- Si: the Si(001) surface with 3 P and 3 H added, and 2 Si removed, structure c1f987: DFT (r2SCAN) energy relative to the starting structure -3.78 eV